C54 titanium disilicide by DFT (r2SCAN) => single-crystal elastic constant C44 78.9 GPa, single-crystal elastic constant C55 112 GPa, single-crystal elastic constant C66 122 GPa
C21H48N3NaZn [P1] by r2SCAN+rVV10 => [01−1] hole mass 1.1 m_0
LaAuZn<sub>4</sub> [Cmcm] by DFT (r2SCAN) => R(450 nm) 60 %, R(550 nm) 61 %, R(633 nm) 69 %, R(650 nm) 71 %
LiCr2TiO6 [P1] by r2SCAN+U shifted to the HSE06 gap => refractive index (589 nm, nearly ⊥ bc plane) 2.56, index of refraction at 589 nm for light polarized 37° from the c-axis 3.38, n (λ = 589 nm, E at 39° to b) 4.94
PbCdO<sub>3</sub> [Pnma] by r2SCAN + spin-orbit coupling => valence-band spin splitting Δ<sub>v</sub> 0.00 meV, linear-in-k valence-band spin-splitting parameter 0.00 eV Å, conduction-electron spin splitting 0.00 meV, k-linear conduction-band spin-splitting coefficient 0.00 eV Å
Dion–Jacobson phase CsSr<sub>2</sub>Nb<sub>3</sub>O<sub>10</sub> by DFT (r2SCAN) => hole effective mass in the ab plane 2.3 m_0
La2SnAs4 [P-4m2] by r2SCAN+rVV10 => unscreened plasma energy of the conduction electrons 3.65 eV, lowest principal unscreened plasma frequency 1.73 eV, lowest plasmon frequency 14.55 eV, opaque-surface solar absorptance α<sub>sol</sub> 47 %, visible light transmittance of a 10 nm film 37 %, width of the hyperbolic frequency range 0.47 eV
Cs<sub>4</sub>CdP<sub>2</sub> [R-3m] by r2SCAN+rVV10 => Cd-site V<sub>zz</sub> -33.4 ×10²¹ V/m², η of the EFG at Cd 0.00, P-site V<sub>zz</sub> 3.98 ×10²¹ V/m², η of the EFG at P 0.00
LiLa<sub>2</sub>FeO<sub>6</sub> [R-3] by r2SCAN+U => electron DOS mass m<sub>de</sub> 2.4 m_0, CB effective density of states at 300 K 9.5e+19 per cm³, energy difference from the first conduction band to the next with the same spin 0.22 eV, hole effective mass 2.5 m_0, m<sub>h</sub>* (DOS) 4.1 m_0, valence band effective density of states N<sub>v</sub> at 300 K 2.1e+20 per cm³
Ca<sub>3</sub>Au<sub>3</sub>Zn<sub>2</sub> [Cmcm] by DFT (r2SCAN) => absorption cross section per unit volume of a small sphere in water from 400 to 700 nm 28 μm²/μm³, absorption cross section per unit volume of a small sphere in water from 700 to 1350 nm 4.3 μm²/μm³
La<sub>2</sub>NiIn<sub>8</sub> [P4/mmm] by DFT (r2SCAN) => K<sub>0</sub> 61 GPa
FePt<sub>2</sub> [I4<sub>1</sub>/amd] by DFT (r2SCAN) => V/N 14.4 Å³/atom